Compound  Space group  System  experiment  Theory  Remark  Electron affinity (EA) [eV]
(001) orthorhombic LaScO3 surface  Pnma  film thickness 11.3 Å  -  PBE  -  1.8
(001) tetragonal SnF2 surface  P41212  film thickness 10.6 Å  -  r²SCAN  -  2.3
hexagonal MoSeTe  P63mc  two-dimensional crystal, 3-layer slab  -  rev-vdW-DF2  doubtful  5.5
(100) tetragonal ZrO2 surface  -  film thickness 9.0 Å  ZrO2 (phase not stated): electron affinity = 2.4 eV  r²SCAN  -  1.8
Na3Li3Cl4I2  P2/m  (110) surface, 6.9 Å film  -  HSE06@PBE  -  1.8
Mn2AsPS6  -  two-dimensional crystal  -  PBEsol  doubtful  4.7
WS2  -  two-dimensional crystal  -  r²SCAN  -  3.8
GaS  -  sheet  -  PBEsol  -  4.0
(11-20) trigonal LaYO3 surface  P3m1  film thickness 5.7 Å  -  PBEsol  -  1.4
monoclinic WMo3SSe7  Cm  two-dimensional crystal, 1L  -  HSE06@PBE  doubtful  3.5
monoclinic ZrSnS4  P2/m  two-dimensional crystal, 2-layer slab  -  PW91  -  6.5
GeBi2Te4  -  sheet  -  PBEsol  doubtful  4.2
(110) tetragonal CaYAsS surface  P4/mmm  film thickness 11.4 Å  -  PBEsol  -  3.7
(11-20) trigonal Cd2AsCl surface  P3m1  film thickness 8.9 Å  -  PBE  -  4.4
(11-20) hexagonal ZrSiC2 surface  P63mc  film thickness 5.0 Å  -  PBE  -  3.6
Zn2PI  -  two-dimensional crystal  -  PBE  doubtful  2.7
Ga3Al2As5  R3m  (11-20) surface, 6.1 Å film  -  PBE  -  4.8
(11-20) trigonal GaAlNAs surface  P3m1  film thickness 3.6 Å  -  PBEsol  -  3.3
(001) orthorhombic HfZr3O8 surface  Immm  film thickness 10.4 Å  -  r²SCAN  -  4.0
(110) cubic AlSb surface  -  film thickness 11.0 Å  electron affinity = 3.65 eV (single crystal, (110) face, photoelectric threshold minus gap)  r²SCAN  -  4.3
orthorhombic PbSnO2  Pmma  two-dimensional crystal, 2-layer slab  -  vdW-DF-cx  -  2.7
(010) orthorhombic In3PSb2 surface  Imm2  film thickness 20.1 Å  -  revPBE+D3(BJ)  -  4.1
(11-20) trigonal In2AsSb surface  P3m1  film thickness 6.7 Å  -  PBEsol  -  4.3
monoclinic CdHgCl4  C2/m  two-dimensional crystal, 1L  -  HSEsol  -  4.7